[r²SCAN] LaMgSi₃ (space group Cmcm): small-sphere absorption in water over the 400–700 nm range = 15 μm²/μm³, small-sphere absorption in water over the 700–1350 nm range = 5.1 μm²/μm³
[r²SCAN] HfTi4Rh5 (space group P4/mmm): small-sphere absorption in water over the 400–700 nm range = 12 μm²/μm³, small-sphere absorption in water over the 700–1350 nm range = 6.6 μm²/μm³
[r²SCAN] Y3HfRu4 (space group P4/mmm): small-sphere absorption in water over the 400–700 nm range = 17 μm²/μm³, small-sphere absorption in water over the 700–1350 nm range = 8.1 μm²/μm³
[r²SCAN] Ta₂Nb₅ (space group R3̄m): small-sphere absorption in water over the 400–700 nm range = 14 μm²/μm³, small-sphere absorption in water over the 700–1350 nm range = 4.5 μm²/μm³
[r²SCAN] SrMg2Pd2 (space group I4/mmm): small-sphere absorption in water over the 400–700 nm range = 39 μm²/μm³, small-sphere absorption in water over the 700–1350 nm range = 4.1 μm²/μm³
[r²SCAN] SrRh₂Al₃ (space group Cmcm): small-sphere absorption in water over the 400–700 nm range = 26 μm²/μm³, small-sphere absorption in water over the 700–1350 nm range = 6.7 μm²/μm³
[r²SCAN] Fe₂HfSb (space group Fm3̄m): small-sphere absorption in water over the 400–700 nm range = 9.1 μm²/μm³, small-sphere absorption in water over the 700–1350 nm range = 5.6 μm²/μm³
[r²SCAN] Ca₃Ir₂Ge₃ (space group Cmcm): small-sphere absorption in water over the 400–700 nm range = 21 μm²/μm³, small-sphere absorption in water over the 700–1350 nm range = 7.9 μm²/μm³
[r²SCAN] MnFeAlSi (space group Pmmm): small-sphere absorption in water over the 400–700 nm range = 12 μm²/μm³, small-sphere absorption in water over the 700–1350 nm range = 5.1 μm²/μm³
[r²SCAN] Ag₆Se₂F (space group C2/m): small-sphere absorption in water over the 400–700 nm range = 13 μm²/μm³, small-sphere absorption in water over the 700–1350 nm range = 4.3 μm²/μm³
[r²SCAN] Sr₂Pt₅Cu₅ (space group Pmmm): small-sphere absorption in water over the 400–700 nm range = 16 μm²/μm³, small-sphere absorption in water over the 700–1350 nm range = 3.7 μm²/μm³
[r²SCAN] CaPd₄ (space group I4/m): small-sphere absorption in water over the 400–700 nm range = 17 μm²/μm³, small-sphere absorption in water over the 700–1350 nm range = 4.8 μm²/μm³
[r²SCAN] ScWFe₄ (space group F4̄3m): small-sphere absorption in water over the 400–700 nm range = 11 μm²/μm³, small-sphere absorption in water over the 700–1350 nm range = 2.8 μm²/μm³
[r²SCAN] CoNi₂Pt (space group Pmm2): small-sphere absorption in water over the 400–700 nm range = 12 μm²/μm³, small-sphere absorption in water over the 700–1350 nm range = 3.4 μm²/μm³
[r²SCAN] AgGa6Al5 (space group C2/m): small-sphere absorption in water over the 400–700 nm range = 4.0 μm²/μm³, small-sphere absorption in water over the 700–1350 nm range = 1.7 μm²/μm³
[r²SCAN] LiHfPd6 (space group P4/mmm): small-sphere absorption in water over the 400–700 nm range = 12 μm²/μm³, small-sphere absorption in water over the 700–1350 nm range = 6.7 μm²/μm³
[r²SCAN] Ca2Ni3PdSb4 (space group P-4m2): small-sphere absorption in water over the 400–700 nm range = 24 μm²/μm³, small-sphere absorption in water over the 700–1350 nm range = 7.3 μm²/μm³
[r²SCAN] tetragonal HgO: small-sphere absorption in water over the 400–700 nm range = 11 μm²/μm³, small-sphere absorption in water over the 700–1350 nm range = 2.4 μm²/μm³
[r²SCAN] ordered ZnIn₀.₅Ga₄.₅ (space group I4₁/amd): small-sphere absorption in water over the 400–700 nm range = 3.8 μm²/μm³, small-sphere absorption in water over the 700–1350 nm range = 1.1 μm²/μm³
[r2SCAN+rVV10] La2MgRu (space group Cmcm): small-sphere absorption in water over the 400–700 nm range = 18 μm²/μm³, small-sphere absorption in water over the 700–1350 nm range = 5.9 μm²/μm³
[r²SCAN] Ba2CuSbO6 (space group I4/mmm): small-sphere absorption in water over the 400–700 nm range = 22 μm²/μm³, small-sphere absorption in water over the 700–1350 nm range = 7.0 μm²/μm³
[r²SCAN] BaZnSi (space group P6̄m2): small-sphere absorption in water over the 400–700 nm range = 13 μm²/μm³, small-sphere absorption in water over the 700–1350 nm range = 4.6 μm²/μm³
[r²SCAN] AgZnAl (space group P3m1): small-sphere absorption in water over the 400–700 nm range = 7.5 μm²/μm³, small-sphere absorption in water over the 700–1350 nm range = 2.1 μm²/μm³
[r²SCAN] ordered BaGe₀.₅Si₀.₅ (space group Amm2): small-sphere absorption in water over the 400–700 nm range = 12 μm²/μm³, small-sphere absorption in water over the 700–1350 nm range = 4.9 μm²/μm³
[r²SCAN] Ag₄AuZn₃ (space group Pmm2): small-sphere absorption in water over the 400–700 nm range = 22 μm²/μm³, small-sphere absorption in water over the 700–1350 nm range = 2.0 μm²/μm³
[r²SCAN] LaAl₁₁ (space group I4₁/amd): small-sphere absorption in water over the 400–700 nm range = 5.6 μm²/μm³, small-sphere absorption in water over the 700–1350 nm range = 1.2 μm²/μm³
[r²SCAN] Pd₁₄SnTe (space group P4/mmm): small-sphere absorption in water over the 400–700 nm range = 17 μm²/μm³, small-sphere absorption in water over the 700–1350 nm range = 4.3 μm²/μm³
[r²SCAN] Mg₂RhSi (space group P6₃/mmc): small-sphere absorption in water over the 400–700 nm range = 21 μm²/μm³, small-sphere absorption in water over the 700–1350 nm range = 4.1 μm²/μm³
[r²SCAN] Ca₃HfTa₃N₈ (space group R3̄m): small-sphere absorption in water over the 400–700 nm range = 3.7 μm²/μm³, small-sphere absorption in water over the 700–1350 nm range = 14 μm²/μm³
[r²SCAN] MoMn₄Ir (space group F4̄3m): small-sphere absorption in water over the 400–700 nm range = 8.9 μm²/μm³, small-sphere absorption in water over the 700–1350 nm range = 2.6 μm²/μm³
[r²SCAN] Ba2Ag3In4Sn (space group P-4m2): small-sphere absorption in water over the 400–700 nm range = 19 μm²/μm³, small-sphere absorption in water over the 700–1350 nm range = 6.8 μm²/μm³
[r²SCAN] Ca₂Al₃Si₄ (space group Cmc2₁): small-sphere absorption in water over the 400–700 nm range = 10 μm²/μm³, small-sphere absorption in water over the 700–1350 nm range = 3.6 μm²/μm³